{"formula": "homonuclear pair of neutral indium atoms in isolation", "case": "lowest state identified, spin-unrestricted SCF", "xc": "scalar-relativistic r²SCAN", "net number of unpaired spins (1.6 Å apart)": 2, "net number of unpaired spins (1.8 Å apart)": 2, "net number of unpaired spins (2 Å apart)": 2, "net number of unpaired spins (2.2 Å apart)": 2, "net number of unpaired spins (2.4 Å apart)": 2, "net number of unpaired spins (2.6 Å apart)": 2}
{"formula": "Se vacancy near the interface of amorphous HfO2 on monolayer WSe2", "case": "1.6 Å into the monolayer WSe2 from interface 2, at a site bonded to 3 W, Fermi level at the VBM of monolayer WSe2, against trigonal Se", "xc": "r²SCAN+rVV10", "remark": "one site in one model; not checked against measurements", "formation energy (charge 0) [eV]": 2.97, "formation energy (charge -1) [eV]": 4.00, "formation energy (charge -2) [eV]": 5.51}
{"formula": "α-cristobalite SiO2(101) with 4.9 single silanols per nm²", "case": "etch step (*O)3Zr(OH) + HF(g) + H2O(g) → (*O)3ZrF + H2O(g) + H2O(g) (HF replacing OH, with H2O as the proton's relay; Zr in place of the reacting Si atom), 1.63 nm² cell", "xc": "r²SCAN+rVV10", "remark": "not checked against measurements; a lower adsorbed state, with the proton already passed, may exist", "co-adsorption energy of both molecules before reaction (negative if bound) [eV]": -1.45}
{"formula": "a single Sb adatom at a close-packed step of Mo(110)", "xc": "transition-state theory on RPBE with r²SCAN+rVV10's prefactor", "remark": "the same calculation in r2SCAN+rVV10 missed its lab check on barriers", "rate per path of descending the step by a hop (25 °C) [s⁻¹]": 0.24, "rate per path of descending the step by a hop (100 °C) [s⁻¹]": 93, "rate per path of descending the step by a hop (250 °C) [s⁻¹]": 82000, "rate per path of descending the step by a hop (400 °C) [s⁻¹]": 3.5e+06}
{"formula": "amorphous HfO2 with 6.7 OH per nm²", "case": "inhibitor layer of trimethylamine (bound by NMe3 → NMe3*), 1.19 nm² cell", "xc": "r²SCAN+rVV10", "remark": "this method missed its lab check on layers' densities and losses; one more molecule would fit; one patch of a glass that a learned potential made; this layer may not form", "reaction energy per added molecule (from 0.8 to 1.7 per nm²) [eV]": -0.73, "reaction energy per added molecule (from 1.7 to 2.5 per nm²) [eV]": -0.57}
{"formula": "a-InGaZnO4 obtained at a quenching rate of 270 K ps⁻¹", "case": "In atom (bonded to 5 O; 3.02 Å from the defect) at an O vacancy (charge 0; the missing O was bonded to 2 In and 1 Ga; nearest metals Ga at 1.1 Å, In at 2.0 Å, In at 3.0 Å, Zn at 3.2 Å and In at 3.6 Å)", "xc": "HSE06 on r²SCAN geometries", "remark": "such values missed their lab check, which had only other elements; a learned potential made the glass; includes a lasting rearrangement of the glass", "quadrupole coupling C_Q of ¹¹⁵In [MHz]": 126}
{"formula": "the aqueous cleavage of the Si-Ge bond of SiF3-GeH3 (a cluster model of SiGe) by HF", "case": "3 further explicit waters, etchant at 1 mol/L, associative path", "xc": "ωB97M-V/SMD//B3LYP-D4", "remark": "this method missed its lab check; a lower path may exist; ωB97M-V's barriers for Ge and SiGe are far above those from measured etch rates", "Gibbs energy barrier at 25 °C (largest rise from the reactants or any minimum reached first) [kJ/mol]": 87.7, "log10 of the Eyring rate per bond in s⁻¹ (25 °C, 1 mol/L of etchant)": -2.6, "log10 of the second-order Eyring rate constant per bond in L mol⁻¹ s⁻¹ (25 °C, dilute limit)": -2.6}
{"formula": "gas-phase reaction SbH2(OtBu) → SbH2 + OtBu", "xc": "ωB97M(2)//PBE0-D3(BJ)", "remark": "not checked against measurements", "bond dissociation enthalpy at 298 K [kJ/mol]": 275.5}